{"formula": "Ir(CH2CHCH)(a) → Ir(a) + CH2CHCH(a) on the (100) face of iridium", "xc": "RPBE//rev-vdW-DF2", "forward activation barrier from the adsorbed reactant [eV]": 0.69}